Calculations on Y₃NiAg₂ [P4/mmm] with HSE06 yield an average DOS within approximately ±0.2 eV of the Fermi level of 0.624 states/eV per atom.

With r²SCAN, we obtain for Zr3CuPtNiAl3 [P-6] (remark: doubtful: the average over energy may be far from the value at the Fermi level itself, and can even change the other way) an average DOS within approximately ±0.2 eV of the Fermi level of 0.468 states/eV per atom.

With rSCAN, we obtain for TiRu₂Al₃ [P4/mmm] (in the unit cell of TiCo₂Al₃) an average DOS within approximately ±0.2 eV of the Fermi level of 0.691 states/eV per atom.

With r2SCAN+SOC, we obtain for TiMo₆Ga [Amm2] (remark: doubtful: the average over energy may be far from the value at the Fermi level itself, and can even change the other way) an average DOS within approximately ±0.2 eV of the Fermi level of 0.780 states/eV per atom.

With r2SCAN+SOC, we obtain for La2PtAuZn4 [Amm2] an average DOS within approximately ±0.2 eV of the Fermi level of 0.522 states/eV per atom.

With BLYP, we obtain for TiMoC2 [R3m] an average DOS within approximately ±0.2 eV of the Fermi level of 0.060 states/eV per atom.

With PBEsol, we obtain for Hf₂Nb₃Pt [R3̄m] an average DOS within approximately ±0.2 eV of the Fermi level of 0.733 states/eV per atom, a Voigt–Reuss–Hill shear modulus of 69.18 GPa, a VRH Young's modulus of 183.7 GPa, a c11 of 261.2 GPa, a c12 of 120.2 GPa and a c13 of 136.0 GPa.

With LDA, we obtain for V₅Pd [Cmmm] (at a pressure of 4.5 GPa) an average DOS within approximately ±0.2 eV of the Fermi level of 0.836 states/eV per atom.

With HSE06, we obtain for YPd₅Ga [P4/mmm] (in the unit cell of YPd₅Si) an average DOS within approximately ±0.2 eV of the Fermi level of 0.250 states/eV per atom.

With PBEsol, we obtain for Zr3VC4 [Cmmm] an average DOS within approximately ±0.2 eV of the Fermi level of 0.351 states/eV per atom, a Voigt–Reuss–Hill shear modulus of 176.7 GPa, a VRH Young's modulus of 428.5 GPa, a VRH Poisson's ratio of 0.213, a polycrystalline longitudinal sound velocity of 8.561 km s⁻¹ and a transverse acoustic velocity vT in polycrystalline form of 5.170 km s⁻¹.

With HSE06, we obtain for MgSc₃O [Pm3̄m] (shear strain of +4.5% between the [110] and [001] directions) an average DOS within approximately ±0.2 eV of the Fermi level of 0.432 states/eV per atom, an E_strain of 9.554 meV/atom and a shear stress τ of 3.773 GPa.

Calculations on CdPt₅P [P4/mmm] (in the unit cell of MgPt₅P) with vdW-DF-C09 yield an average DOS within approximately ±0.2 eV of the Fermi level of 0.450 states/eV per atom.

With optB88-vdW, we obtain for ordered Sr₀.₅Ca₀.₅Ag [P4/mmm] an average DOS within approximately ±0.2 eV of the Fermi level of 0.763 states/eV per atom, a ħω_p (directional average) of 5.574 eV, a bare in-plane plasma frequency ωp,ab of 5.555 eV, a Drude plasma frequency for light polarized along c of 5.611 eV, a ρ × λ (directional average) of 11.25 10⁻¹⁶ Ω m² and a resistivity–mean free path product in the basal plane of 10.99 10⁻¹⁶ Ω m².

With WC, we obtain for Mg₃Y₄Al [P4/mmm] an average DOS within approximately ±0.2 eV of the Fermi level of 1.005 states/eV per atom.

With r²SCAN, we obtain for MoIr₃ [Pm3̄m] an average DOS within approximately ±0.2 eV of the Fermi level of 0.761 states/eV per atom, a ⟨vF⟩ of 4.820 10⁵ m/s, a ħω_p (directional average) of 6.297 eV and a ρ × λ (directional average) of 7.439 10⁻¹⁶ Ω m².

With r2SCAN+SOC, we obtain for Ti₄AuSiC₂ [P6̄m2] an average DOS within approximately ±0.2 eV of the Fermi level of 0.538 states/eV per atom.